DFT results

compound & space group & system & functional & remark & result \\
\hline
Hf5NiSb3 & P63/mcm, No. 193 & r2SCAN-relaxed structure & LAK + Boltzmann transport with a constant mean free path & not checked against measurements & three-axis average of the transverse orbital MR at a field-mean free path product of 100 T nm 3.9 %; three-axis average of the transverse orbital MR at a field-mean free path product of 1000 T nm 100 %; longitudinal orbital MR ratio [ρ(B) − ρ(0)]/ρ(0) at Bℓ = 100 T nm, three-axis mean 1.7 %; longitudinal orbital MR ratio [ρ(B) − ρ(0)]/ρ(0) at Bℓ = 1000 T nm, three-axis mean 24 % \\
amorphous In-Ga-Zn-O (In:Ga:Zn = 5:1:6) & - & Zn atom (bonded to 4 O; 3.24 Å from the defect) at an O vacancy (charge +2; the missing O was bonded to 4 In; nearest metals In at 1.7 Å, In at 2.1 Å, In at 2.3 Å, In at 2.5 Å and Zn at 3.2 Å) & HSE06 on r²SCAN geometries & such values missed their lab check; a learned potential made the glass; includes a lasting rearrangement of the glass & ⁶⁷Zn quadrupolar coupling constant C_Q 43.3 MHz \\
Ru & P63/mmc, No. 194 & free-standing (0001) nanofilm (thickness 0.64 nm), 3-atomic-layer slab, ordered N adsorption on the top side at 7.9 × 10¹⁴ atoms/cm², conduction along [11-20] at 300 K, site-projected within atomic spheres & r2SCAN meta-GGA & - & ballistic conductance fraction on the N adatoms 3.6 %; G_layer/G_total (ballistic, layer 1 from the top) 29.0 %; G_layer/G_total (ballistic, layer 2 from the top) 27.2 %; G_layer/G_total (ballistic, layer 3 from the top) 40.2 % \\
amorphous SiO2 surface bearing 4.1 OH per square nanometer & - & etch step (*O)SiCl3 + HF(g) → *OH + SiCl3F(g) (HF breaking the last Si-O back bond; once the site has reacted with 2 HCl), Si site, starting coordination 1 O (1.61 Å) + 3 Cl (2.01, 2.03, 2.04 Å), rupture of the 1.61 Å bond, lateral cell area 1.45 nm² & HSE06-D3(BJ)//r²SCAN+rVV10 & not checked against measurements; a better way to the gas may need less; one patch of a glass that a learned potential made; one site of one small amorphous model; the surface is metastable, as it has a lower form & desorption energy of the gas-phase product 0.34 eV \\
ion-pair production in the gas phase (e + SOCl → SO⁺ + Cl⁻ + e) & - & - & CCSD(T)//ωB97X-D3(BJ) & not checked against measurements & thermodynamic threshold (T = 0 K) 8.99 eV \\
electron-induced cleavage of a free AgCl(CO) molecule into neutral AgCl, the CO⁺ fragment ion and 2 outgoing electrons & - & - & B2GP-PLYP-D3(BJ)//ωB97X-D3(BJ) & not checked against measurements & thermodynamic threshold (T = 0 K) 15.20 eV \\
gas-phase reaction Al(OMe)3 → Al(OMe)2 + OMe & - & - & ωB97M-V//PBE0-D3(BJ) & not checked against measurements & BDE at 298 K 478.5 kJ/mol; ΔG (298 K, 1 bar) 425 kJ/mol; ΔG (500 K, 1 bar) 387 kJ/mol; ΔG (700 K, 1 bar) 349 kJ/mol \\
AlBr2I/γ-TiAl(110) (Al-terminated) & - & - & detailed balance with unit sticking on RPBE//rev-vdW-DF2 & the same calculation in rev-vdW-DF2 missed its lab check on binding energies & log10(kd/s⁻¹) for desorption at 200 °C 4.5; log10(kd/s⁻¹) for desorption at 300 °C 6.7; log10(kd/s⁻¹) for desorption at 400 °C 8.2 \\
near-interface regular Si-Si bond in SiO2 on Si(001) & - & 0.2 Å into the amorphous SiO2 from interface 2, total charge 0, reaction: Si-Si + HF → Si-F + H-Si & r2SCAN meta-GGA & one path at one site in one model; only H's modes are counted; not checked against measurements & vibrational zero-point term in the forward activation barrier for ¹H -0.144 eV; zero-point correction to the forward migration or reaction barrier for ²H -0.102 eV; zero-point shift of the backward barrier, protium -0.095 eV; zero-point vibrational energy correction to the reverse activation barrier, deuterium isotope -0.067 eV; ZPE correction to the reaction energy (H) -0.049 eV; ZPE(final state) − ZPE(initial state), D isotope -0.035 eV \\
Cl adsorbed on clean Ge(100)-p(2×2) with tilted dimers, 4.7 atoms/nm² & - & removal of one surface atom as GeCl(g), 1.28 nm² surface cell & rev-vdW-DF2//r²SCAN+rVV10 & not checked against measurements; an upper bound & removal energy at the easiest site found, with any ligands taken from the surface 3.92 eV \\
amorphous In-Ga-Zn-O (In:Ga:Zn = 2:1:1) & - & Zn atom (bonded to 4 O and 1 H; to 4 O without the defect; 1.88 Å from the defect) at an O vacancy holding one H (charge -1; as H on metal; the missing O was bonded to 3 In and 1 Zn; nearest metals In at 2.0 Å, In at 2.1 Å, Zn at 2.3 Å, In at 2.5 Å and Zn at 3.3 Å) & LAK on r²SCAN geometries & such values missed their lab check; a learned potential made the glass; it may ionize in a larger cell; metals trap two of the electrons, and in HSE06 such forms are almost never as stable as charge +1; includes a lasting rearrangement of the glass & ⁶⁷Zn quadrupolar coupling constant C_Q -22.8 MHz \\
gaseous TaCl4(OtBu) & - & name: (tert-butoxo)tetrachlorotantalum & ωB97M-V//ωB97X-D3(BJ) & - & weight of Ta-centered 5d orbitals in the relaxed anion's excess-electron orbital 69 %; weight of Cl-centered 3p orbitals in the relaxed anion's excess-electron orbital 24 %; contribution from outside the free atoms' occupied shells to the extra electron's orbital in the optimised anion 7 %; rms radius of the added electron's orbital at the anion equilibrium geometry 1.7 Å \\
one additional In atom in an sp²-bonded amorphous BN network & - & q = +1, cell-to-cell mean & HSE06 on r²SCAN geometries & not checked against measurements; the glass is a bond-switching model & ΔE‡ for 10 Å migration from the lowest-energy site 3.80 eV \\
amorphous InGaZnO4 bearing 6.9 OH groups per square nanometer & - & N atom (bonded to 2 C and Si; accepting an H bond from O) of intact adsorbed SiH(NMe2)3, coverage 0.86 × 10¹⁴ cm⁻² & PBEsol ΔSCF on r²SCAN+rVV10 geometries & its lab check passed, but had no case like this; one small patch, and a learned potential made the glass; the surface is metastable, as it has a lower form; at best metastable, as a reacted form is lower & N 1s XPS peak position on a binding-energy scale zeroed at the adsorbate-free surface's vacuum level and calibrated with one measured line 403.40 eV \\
polar orthorhombic ZrO2 & - & N_i center & r2SCAN meta-GGA & - & Bader charge on N for defect charge state q = +3 0.33 e; Bader charge on N for defect charge state q = +1 -0.22 e; Bader charge on N for defect charge state q = 0 -0.52 e; Bader charge on N for defect charge state q = -1 -0.89 e; Bader charge on N for defect charge state q = -3 -1.56 e \\
NiAl(320) surface & Pm-3m, No. 221 & unreconstructed, vicinal to (110), second most stable step-edge termination (PBEsol, mid-range chemical potentials), lowest-coordinated atom 8-fold Ni, deficit of 0.5 Al atoms per period relative to bulk plus terraces & RPBE on rescaled PBEsol geometries & not checked against measurements & surface energy σ (chemical potentials midway between the pure elements' limits) 1.8 J m⁻² \\